DFT results

one-shot HSE06 on r2SCAN+rVV10 orbitals and geometries predicts that a free-standing Hf0.5Zr0.5O2 slab (parent phase: tetragonal P42/nmc, orientation: (112), cation layers: 8) (Miller indices referred to a 3.6 × 3.6 × 5.2 Å cell, alternating Hf and Zr planes, under -3% biaxial strain, clean surfaces) (remark: not checked against measurements; the film left that phase as it relaxed, and what it became depends on the search; the k-mesh can miss a band edge) has an average ionization potential of the two surfaces of 6.90 eV, a mean electron affinity of the two faces of 2.25 eV and a computed energy band gap (counting any surface states) of 4.65 eV.
PBEsol (partly with r2SCAN force constants) + T-matrix and Boltzmann transport predicts that P on As's site in zinc-blende InAs (F-43m) (neutral, 1e20 defects/cm³, 300 K, relaxation-time approximation) (remark: the same calculation in r2SCAN missed its lab check; the host's gap nearly or wholly closes in this functional) has a frequency at which the cumulative κ_L reaches 50% of its total of 1.0 THz and a phonon mean free path (MFP) at which cumulative κ reaches 50% of the total of 330 nm.
transition-state theory on RPBE with rev-vdW-DF2's prefactor predicts that an isolated Mn adatom on clean β-Mo2N(001) (remark: the same calculation in r2SCAN+rVV10 missed its lab check on barriers) has a surface-diffusion hop rate per path, lowest-barrier direction, 25 °C of 52000 s⁻¹, a surface-diffusion hop rate per path, lowest-barrier direction, 100 °C of 1.9e+06 s⁻¹, a surface-diffusion hop rate per path, lowest-barrier direction, 250 °C of 1.2e+08 s⁻¹ and a surface-diffusion hop rate per path, lowest-barrier direction, 400 °C of 1.1e+09 s⁻¹.
DLPNO-CCSD(T)/CBS//B3LYP-D4 plus ωB97M-V/SMD solvation predicts that the aqueous cleavage of the Si-Si bond of Si(OH)3-SiH2BH3⁻ (a cluster model of boron-doped silicon) by F⁻ (with 3 extra explicit water molecules and 1 M etchant, via an associative route) (remark: this method missed its lab check; continuum solvation is poor at so high a charge) has a Gibbs free energy barrier at 25 °C (largest rise from the reactants or any preceding minimum) of 117.1 kJ/mol and a log10(k_Eyring/s⁻¹) per bond at 25 °C with 1 mol/L etchant of -7.7.
collision-limit rate theory on r2SCAN-D4//ωB97X-D3(BJ) gives the gas-phase oxidative addition CoCp(CO) + SiH2Cl2 → CoH(SiHCl2)Cp(CO) (remark: the same calculation in ωB97M-V missed its lab check on rates; no saddle was found, and the real rate may be far lower; needs a change of spin, so may be far slower; may be far slower at low pressure) a log10 of the upper-bound rate coefficient in cm³/(molecule·s) at the high-pressure limit (HPL) for the singlet route at 100 °C of -9.5, a log10 of the upper-bound rate coefficient in cm³/(molecule·s) at the high-pressure limit (HPL) for the singlet route at 200 °C of -9.5, a log10 of the upper-bound rate coefficient in cm³/(molecule·s) at the high-pressure limit (HPL) for the singlet route at 300 °C of -9.5 and a log10 of the upper-bound rate coefficient in cm³/(molecule·s) at the high-pressure limit (HPL) for the singlet route at 400 °C of -9.4.
r2SCAN+rVV10 gives the band of the rock of CH3 bonded to C (mixed with the C-C stretch of CH3 bonded to C; rock of CH3 bonded to N; the 4th highest in wavenumber of 4 such; 2 modes per cell) at the reacting site after the step Si-H* + Hf(NEtMe)4 → Si-Hf(NEtMe)3* + HNEtMe on dimerized Si(100) slab (2×1 reconstruction, one terminal H per dimer atom) (A_cell = 1.2 nm²) (remark: the product may have lower forms) a lower end of the band's harmonic frequency range of 899 cm⁻¹ and a harmonic vibrational frequency of the band's highest mode of 904 cm⁻¹.
RPBE gives the gold–vacancy pair (Au(Rh)–V(Rh)) in fcc rhodium (ground-state configuration along the migration path) (remark: the same calculation in PBEsol missed its lab check) a relaxation volume ΔV_rel of -1.0 Å^3.
r2SCAN-D4//ωB97X-D3(BJ) predicts that the gas-phase electron-impact dissociative ionization AgI + e⁻ → I⁺ + Ag + 2e⁻ (remark: not checked against measurements; includes a large, rough spin-orbit shift) has a thermochemical onset at 0 K of 12.81 eV.
rev-vdW-DF2 on r2SCAN+rVV10 geometries predicts that the reaction Si-O + CH3OH → Si-OCH3 + H-O of one molecule with one Si-O bond in organosilicate glass (SiCOH) with CH3/Si = 2/3 (Si27C18O45H54 model) (typical-bond average, N = 3) (remark: barely checked against measurements; the glass is a bond-switching model; probably about 0.2 eV too low, to judge by coupled cluster on molecules) has a TS energy (relative to the isolated molecule and bare glass) of 1.28 eV and a transition-state energy above the molecule's lowest state beside the bond of 1.72 eV.
DFT-r2SCAN gives Ag solute at the Σ5(310)[001] STGB in fcc Cu (solute coverage of one atom per 0.81 nm²) (remark: this method missed its lab check) an impurity segregation energy from substitutional solution in bulk copper, energetically most favourable site (negative if bound) of -0.79 eV.
scalar-relativistic r2SCAN gives an isolated system of one neutral oxygen atom and one neutral chlorine atom (lowest-lying state found, unrestricted orbitals) a ⟨S²⟩ value at R = 0.8 Å of 0.76, a ⟨S²⟩ value at R = 0.9 Å of 0.76, a ⟨S²⟩ value at R = 1 Å of 0.76, a ⟨S²⟩ value at R = 1.1 Å of 0.76, a ⟨S²⟩ value at R = 1.2 Å of 0.76 and a ⟨S²⟩ value at R = 1.3 Å of 0.76.
HSE06-D3(BJ)//r2SCAN+rVV10 predicts that the reaction O-H* + HfCl4 → O-HfCl3* + HCl (first ligand exchange) on hydroxylated monoclinic ZrO2(-111), with 2.3 terminal OH, 2.3 bridging OH and 2.3 H2O per nm² (1.33 nm² cell) (remark: r2SCAN+rVV10 missed its lab check on barriers; a higher saddle may lie on the way; a lower path may exist; other bonds change too) has an activation energy E_a measured from the adsorbed state of 1.60 eV.